{"formula": "Ge₇Si", "sg": "Pmm2, no. 25", "case": "(100) in-plane biaxial strain of +1.5%", "xc": "LDA", "frequency of the lowest Γ-point optical mode (negative values denote imaginary frequencies) [1/cm]": 78.28}
{"formula": "NiPtFeTa", "sg": "P4mm, no. 99", "xc": "PET-OMat-S (machine-learned potential)", "frequency of the lowest Γ-point optical mode (negative values denote imaginary frequencies) [1/cm]": 93.52}
{"formula": "FePtGeSi", "sg": "P21", "xc": "PET-OMat-S (machine-learned potential)", "frequency of the lowest Γ-point optical mode (negative values denote imaginary frequencies) [1/cm]": 60.04}
{"formula": "sodium aurate", "sg": "C2/m, no. 12", "xc": "PBE+U", "frequency of the lowest Γ-point optical mode (negative values denote imaginary frequencies) [1/cm]": 125.0}